DFT results

ordered CaSi1.25Ge0.75 (R3m, no. 160)
functional: AM05
remark: doubtful: it includes the strain energy of another functional's geometry
formation enthalpy: -0.42 eV atom⁻¹

ordered TiSi0.5Ge0.5 (P-6m2, no. 187)
functional: GGA-PBEsol
formation enthalpy: -0.44 eV atom⁻¹

In2GaSb3 (Imm2)
functional: PET-OMat-S (machine-learned potential)
formation enthalpy: -0.11 eV atom⁻¹

YBiSbO4Br (I4/mmm, no. 139)
functional: MACE-MPA-0+D3(BJ) (machine-learned potential)
formation enthalpy: -2.28 eV atom⁻¹

TaW (Cmmm)
functional: PW91
remark: doubtful: it includes the strain energy of another functional's geometry
formation enthalpy: -0.06 eV atom⁻¹

ordered Hf0.5Ti0.5Si2 (F222, no. 22)
functional: PET-MAD-S 1.6 (machine-learned potential)
formation enthalpy: -0.48 eV atom⁻¹

Bi2Sb4Te9 (P-3m1, no. 164)
functional: PET-OMAD-S+D3(BJ) (machine-learned potential)
formation enthalpy: -0.15 eV atom⁻¹

Ga2Se2Te (R-3m, no. 166)
functional: rev-vdW-DF2
formation enthalpy: -0.34 eV atom⁻¹

1T-hafnium(IV) sulfide (P-3m1, no. 164)
functional: SevenNet-0 (machine-learned potential)
remark: doubtful: it includes the strain energy of another functional's geometry
formation enthalpy: -1.55 eV atom⁻¹

Ga4Al2As3NP2 (C2, no. 5)
functional: PBEsol+D3(BJ)
remark: doubtful: it includes the strain energy of another functional's geometry
formation enthalpy: -0.33 eV atom⁻¹

Ti2GaSeS2 (C2, no. 5)
functional: GGA-PBE
remark: doubtful: it includes the strain energy of another functional's geometry
formation enthalpy: -0.81 eV atom⁻¹

Hg4ZnTe5 (Imm2)
functional: GGA-PBE
remark: doubtful: it includes the strain energy of another functional's geometry
formation enthalpy: -0.17 eV atom⁻¹

ordered Cs2Sn0.5Ge0.5Cl6 (R-3m, no. 166)
functional: PW91
remark: doubtful: it includes the strain energy of another functional's geometry
formation enthalpy: -1.52 eV atom⁻¹

InSe (R3m), sheet, 1 layer
functional: r²SCAN
remark: doubtful: it includes the strain energy of another functional's geometry
formation enthalpy: -0.67 eV atom⁻¹

Cd3Se2S (Cmc21, no. 36)
functional: WC
remark: doubtful: it includes the strain energy of another functional's geometry
formation enthalpy: -0.58 eV atom⁻¹

Cd2Al3CrS8 (R-3m)
functional: GGA-PBE
formation enthalpy: -0.91 eV atom⁻¹